Computed values

## Ir adatom on fcc Ir(210), unreconstructed surface
RPBE + transition-state theory with r²SCAN vibrations results
remark: the same calculation in r2SCAN missed its lab check; this ideal face wouldn't be stable in equilibrium
base-10 logarithm of the defect diffusion coefficient (cm²/s) across [001] at 300 °C: -15.3